Simulation summary

## V$_2$ZrC$_2$ (Immm, No. 71)
PBEsol results
V/N: 12.0 Å³ per atom